Computed values

formula  space group  theory  remark  result
RbWB3O8  P1  HSE06 hybrid DFT  -  theoretical minimum direct band gap 4.38 eV
InCsBr2Cl  I4/mmm  r²SCAN+rVV10 with independent particles and HSE06's gap, where absorption reaches 1 per μm  by direct transitions alone, 0.75 eV above the indirect gap  photon energy at which the absorption coefficient reaches 1 μm⁻¹ 2.11 eV
NaCaInAs2  Cmc21  HSE06 hybrid DFT  -  magnetization M 0.00 Bohr magnetons per atom
TlGeSbTe3  P3m1  r²SCAN, of the electrons alone, at long wavelengths  -  birefringence Δn 0.544; refractive index 6.050
Ti2MgCa4N6  C2/m  r2SCAN meta-GGA  -  average volume per atom 15.2 Å3/atom
PtZnF6  R-3  r2SCAN meta-GGA  -  Fröhlich α_e 4.40; electron Fröhlich polaron binding energy E_pol 225.2 meV; Fröhlich coupling constant for holes 4.99; hole Fröhlich polaron binding energy E_pol 258.0 meV; mode-averaged longitudinal polar-optical phonon energy 48 meV; electronic dielectric constant used for the polaron calculation 3.02
ZrSCl6  P-1  r²SCAN+rVV10  -  theoretical band gap 2.80 eV
MgIn2Te4  I-42m  r²SCAN+rVV10  -  m*_DOS,e 0.16 m0; smallest principal value of the conduction-band effective mass tensor 0.14 m0; electron effective mass in the heaviest direction 0.21 m0; energy separation to the next conduction band at the CBM 1.35 eV; m*_DOS,h 1.51 m0; m_h* along the lightest direction 0.51 m0
Ag4TlTe3  P4/mmm  DFT (PBEsol)  -  magnetization M 0.00 Bohr magnetons per atom
BiPrO3  Pnma  r2SCAN meta-GGA  without LO-TO splitting  highest optical phonon frequency at Γ 546 cm-1
LiKO  P4/nmm  HSE06 hybrid DFT  -  theoretical band gap 4.50 eV
PtPdLi2  P-6m2  r2SCAN meta-GGA  -  ρ(300 K) 3.9 micro-ohm cm
Na2SnO2  Pbca  r²SCAN+rVV10 with independent particles and HSE06's gap, at 589 nm  -  Δn at 589 nm (for hν < direct E_g) 0.339; n at 589 nm (for ħω < direct E_g) 2.25
Li5As2  R-3m  r2SCAN meta-GGA  -  formation energy -0.72 eV atom⁻¹
Sn2SeBr2  R-3m  rev-vdW-DF2  -  formation energy -0.64 eV atom⁻¹
Ti2CaBaO6  Pmc21  r2SCAN meta-GGA  -  static relative permittivity 133.3